Calculated properties

amorphous HfO2 with 6.7 OH per nm², reaction O-H* + Hf(MeCp)2Me(OMe) → O-Hf(MeCp)2Me* + MeOH (Hf(MeCp)2Me(OMe) = methoxo(methyl)bis(methylcyclopentadienyl)hafnium) at a full inhibitor layer of bis(dimethylamino)dimethylsilane (bound by SiMe2(NMe2)2 + H* → SiC4H12N* + C2H7N; 1.7 per nm²), less one molecule per cell,, 1.19 nm² cell | r2SCAN+rVV10 (remark: one patch of a glass that a learned potential made) | Bader charge of the reacting H atom at the transition state: 0.65 e | Bader charge of the reacting Hf atom at the transition state: 2.27 e
H-terminated 4H-SiC(0001̄) with bilayer steps, reaction SiHCl(g) + H* → SiH2Cl* (insertion in a surface bond) at a surface Si atom at a step's edge, lateral cell area of 2.62 nm² | r2SCAN+rVV10 | Bader charge of the reacting H atom at the transition state: -0.68 e
amorphous SiO₂ with 4.1 OH per 100 Å² of surface, reaction O-H* + Hf(NO3)4 → O-Hf(NO3)3* + HNO3 at a full inhibitor layer of (dimethylamino)trimethylsilane (bound by SiMe3(NMe2) + H* → SiC3H9* + C2H7N; 2.8 per nm²), slab cell with a surface area of 1.45 nm² | r2SCAN+rVV10 (remark: one patch of a glass that a learned potential made; the slab has a lower form) | Bader charge of the reacting H atom at the transition state: 0.63 e | Bader charge of the reacting Hf atom at the transition state: 2.72 e